Calculated properties

With TM, we obtain for the (100) surface of Na2HgSnSe4 in I-4, #82 (slab thickness = 13.5 Å) a computed band gap of 1.56 eV. With r2SCAN meta-GGA, we obtain for a neutral Ti antisite on the Mo site (Ti(Mo)) in ZrTi2MoN2 in P2/m, #10 (24 atoms/cell) a mean outward shift of the defect site's first shell of neighbours of -0.017 Å and a largest shift of a host atom of 0.067 Å. With SevenNet-0 (machine-learned potential), we obtain for LiBaBi in P63/mmc a volume of 33.8 Å³/atom. Calculations on In3Ga4P2As5 in Cm, #8 with r2SCAN meta-GGA yield a bulk modulus of 68 GPa. With N12, we obtain for the (10-11) surface of Co3Ni2 in R-3m, #166 (slab thickness = 8.5 Å) (remark: doubtful: it includes the strain energy of another functional's geometry) a surface energy of 2.65 J/m2. With r2SCAN meta-GGA, we obtain for a neutral Cu interstitial in SnGeSi14 in Cm (48-atom cell) a largest shift of a host atom of 0.088 Å. Calculations on Ni5Pt3Sn8 in C2/m, #12 with DFT (PBEsol) yield a volume of 18.1 Å³/atom. With DFT (PBEsol), we obtain for a neutral Cr antisite on the Cu site (Cr(Cu)) in BaCuCrAs2 in I-4m2, #119 (25 atoms/cell) (remark: doubtful) a density of states within about 0.4 eV of the Fermi level of 0.545 states/eV per atom, a spin polarisation near the Fermi level of 46.73 %, a net spin moment of the cell of 10.7 μB and a largest spin moment on one atom of 2.652 μB. Calculations on a neutral Fe antisite on the Pt site (Fe(Pt)) (next to 6 Fe and 6 Ni) in Fe4Pt3Ni5 in Amm2, #38 (24-atom cell, chemical potentials of the pure elements) with r2SCAN+rVV10 yield a defect formation energy of 0.94 eV. Calculations on the (110) surface of CoAg3Cu2 in C2/m, #12 (slab thickness = 10.3 Å) with vdW-DF-C09 yield a work function of 4.28 eV. With r2SCAN+rVV10, we obtain for W on the Hf site (W(Hf)) in HfTe3 in P21/m, #11 (1 out of 8) a lattice constant a of 5.874 Å, a lattice constant b of 3.879 Å, a lattice constant c of 10.17 Å, a mean distance from the doped site to its 8 nearest neighbours of 2.894 Å and a change in volume per atom of -1.103 %. Calculations on the (010) surface of MgCu2SiSSe3 in Cm, #8 (slab thickness = 11.9 Å) with HSE06 hybrid DFT yield a surface energy of 0.51 J/m2. Calculations on CaPd2Sn in P63/mmc, #194 with vdW-DF-C09 yield a density of states within about 0.2 eV of the Fermi level of 0.560 states/eV per atom. With DFT (PBEsol), we obtain for the (001) surface of Hf2CoN2 in I4/mmm, #139 (slab thickness = 5.8 Å) a work function of 3.22 eV. With mBEEF, we obtain for Sc2VAsO8 in I-4m2, #119 a hole mass (harmonic mean over directions) of 4.096 m_e. Calculations on Bi2Sb6Te9S3 in Pm with MS0 (remark: doubtful: it includes the strain energy of another functional's geometry) yield an energy of mixing from BiSb3S6 and BiSb3Te6 in the P21/m structure of 12.98 meV/atom. With HSE06 hybrid DFT, we obtain for Mo on the Ta site (Mo(Ta)) in BaTa2O6 in C2/m, #12 (1 out of 12) a substitution energy of 4.00 eV. Calculations on PdV2Te6 in C2/m, #12 with r2SCAN+D3(BJ) yield a volume of 25.7 Å³/atom. Calculations on Pb2SnSe3 in P2/m, #10 with DFT (PBEsol) yield a lattice constant a of 6.060 Å, a lattice constant b of 6.037 Å and a lattice constant c of 9.558 Å. Calculations on H on the O site (H(O)) in β-PbO2 (1 out of 16) with DFT-LDA (remark: doubtful: it includes the strain energy of another functional's geometry) yield a substitution energy of 2.17 eV. With HSE03, we obtain for the (10-10) surface of GdCuCd in P-62m (6.4 Å film) a net moment of 2.71 μB/atom. Calculations on Mg on the Al site (Mg(Al)) in InGaAl2N4 in I-42m, #121 (1 out of 8) with SOGGA (remark: doubtful: it includes the strain energy of another functional's geometry) yield a substitution energy of 2.99 eV. Calculations on In substituting for Mn (next to 3 Br and 3 Cl) in Mn2Cl2BrI in Cm (1 in 8) with DFT-LDA (remark: doubtful: the moment doesn't fit the electron count, so bands are partly filled on this k-mesh) yield a net spin moment of the cell of 4.664 μB and a largest spin moment on one atom of 4.307 μB. Calculations on CdHgZn2Se4 in Pm, #6 with Stillinger-Weber (force field) yield a shear modulus (Hill average) of 26.58 GPa, a Young's modulus (Hill average) of 69.44 GPa, a highest zone-centre vibration of the computed cell of 322.3 cm⁻¹, an energy of mixing from HgZnSe2 and CdZnSe2 in the Pmn21 structure of 0.125 meV/atom, a Poisson's ratio (Hill average) of 0.306 and a longitudinal speed of sound in a polycrystal of 3.902 km/s. With DFT-LDA, we obtain for Hf4Ni3P8 in P-4m2, #115 a density of states within about 0.4 eV of the Fermi level of 0.394 states/eV per atom. With MACE-MPA-0 (machine-learned potential), we obtain for Pt5Ni4Cu in P4/mmm, #123 an elastic constant C44 of 105.3 GPa, a Poisson's ratio (Hill average) of 0.330, a longitudinal speed of sound in a polycrystal of 4.492 km/s, a transverse speed of sound in a polycrystal of 2.261 km/s and an elastic Debye temperature of 317.1 K. With DFT (PBEsol), we obtain for Li on the Pd site (Li(Pd)) (4-fold site) in La2Pd3CuAl4 in P-4m2, #115 (1 out of 12) a substitution energy of 1.73 eV. Calculations on a neutral Mg vacancy (next to 8 Mg, 5 Pt and 2 Zr) in Mg3ZrPt2 in Pmc21 (24-atom cell, from the pure elements) with HSE06 hybrid DFT (remark: doubtful: it includes the strain energy of another functional's geometry) yield a defect formation energy of 2.10 eV. Calculations on the (001) surface of Ti8AlSb2 in C2/m (12.7 Å film) with HISS yield a computed band gap of 0.00 eV. With r2SCAN+D3(BJ), we obtain for Li2PdI6 in P-31m a volume of 32.5 Å³/atom. With DFT (PBEsol), we obtain for a neutral H interstitial (H(i)) in FePt3 in P63/mmc, #194 (24 atoms/cell) a density of states within about 0.4 eV of the Fermi level of 0.992 states/eV per atom, a spin polarisation near the Fermi level of -26.69 %, a net spin moment of the cell of 25.75 μB and a largest spin moment on one atom of 3.197 μB. With r2SCAN meta-GGA, we obtain for Au on the Ag site (Au(Ag)) in SrPtAgGa2 in Cmme, #67 (1 out of 6) a substitution energy of -0.77 eV.